Formula & System & Theory & Remark & Result \\
\hline
low-density amorphous structure of InGaZnO₄ at 4.75 grams per cubic centimetre & Zn atom (bonded to 3 O at 1.80 to 2.14 Å), no defects, quench #7 & r²SCAN & such values missed their lab check; a learned potential made the glass & zinc-67 quadrupolar coupling C_Q -51.5 MHz; quadrupolar asymmetry parameter η_Q 0.66 \\
amorphous In-Ga-Zn-O (In:Ga:Zn = 3:1:2) & Zn atom (bonded to 4 O; 2.46 Å from the defect) at interstitial H (charge +1; as a hydroxyl; nearest metals Zn at 2.3 Å, Zn at 2.5 Å, Zn at 2.5 Å, In at 2.6 Å and In at 2.7 Å) & r²SCAN & such values missed their lab check; a learned potential made the glass & zinc-67 quadrupolar coupling C_Q 16.9 MHz; quadrupolar asymmetry parameter η_Q 0.33 \\
amorphous In-Zn-O with In:Zn = 1:3 & Zn atom (bonded to 5 O; to 4 O without the defect; 2.72 Å from the defect) at interstitial H (charge -1; as a hydroxyl; nearest metals Zn at 2.3 Å, Zn at 2.4 Å, Zn at 2.5 Å, Zn at 2.7 Å and Zn at 2.9 Å) & LAK on r2SCAN geometries & such values missed their lab check; a learned potential made the glass; it may ionize in a larger cell; metals trap two of the electrons, and in HSE06 such forms are almost never as stable as charge +1; includes a lasting rearrangement of the glass; the sign means little, as η is near 1 & zinc-67 quadrupolar coupling C_Q 14.5 MHz \\
amorphous In-Ga-Zn oxide (In:Ga:Zn = 2:1:1) & Zn atom (bonded to 4 O; 2.83 Å from the defect) at an O vacancy (charge 0; the missing O was bonded to 1 In, 1 Ga and 2 Zn; nearest metals In at 1.5 Å, Ga at 1.8 Å, Zn at 1.8 Å, Zn at 2.8 Å and Ga at 3.7 Å) & LAK on r2SCAN geometries & such values missed their lab check; a learned potential made the glass & zinc-67 quadrupolar coupling C_Q -22.5 MHz \\
amorphous In-Ga-Zn-O (In:Ga:Zn = 1:1:4) & Zn atom (bonded to 4 O; 3.22 Å from the defect) at an O vacancy holding two H (charge 0; as two H on metals; the missing O was bonded to 4 Zn; nearest metals Zn at 1.9 Å, Zn at 2.0 Å, Zn at 2.1 Å, Zn at 2.1 Å and Zn at 3.7 Å) & LAK on r2SCAN geometries & such values missed their lab check; a learned potential made the glass; includes a lasting rearrangement of the glass & zinc-67 quadrupolar coupling C_Q -20.0 MHz \\